DFT results

GGA-PBE gives hcp Al (P63/mmc) a N(E_F) of 0.423 states/eV per atom and a ΔE vs. FCC of 33.16 meV/atom.
GGA-PBE predicts that Be2Mn intermetallic (#194) (-0.8% (0001) biaxial strain) has a near-Fermi-level density of states (DOS, window half-width ≈ 0.4 eV) of 0.654 states/eV per atom, a strain energy of 1.637 meV/atom and a half-trace of the in-plane stress tensor (compression negative) of -3.793 GPa.
r2SCAN+D3(BJ)+SOC gives ScBP2 (#8) (remark: doubtful: it includes the strain energy of another functional's geometry) a formation energy of -0.67 eV per atom.
MACE-MPA-0 (machine-learned potential) predicts that Mg2Mn4S5Se (P3m1) (remark: without LO-TO splitting) has a highest Γ-point phonon frequency of 332 cm-1.
BLYP gives the cobalt nickel boride CoNi2B3 (#63) a formation energy of -0.19 eV per atom.
DFT-LDA gives the lanthanum niobium oxide La3NbO7 (#63) a hole conductivity effective mass (directional harmonic mean) of 2.058 m0.
HSE predicts that Li2Cu2SeTe (P4mm) has a calculated min. direct gap of 1.772 eV.
vdW-DF-C09 predicts that BAlP2 (#160) has a calculated band gap of 0.41 eV.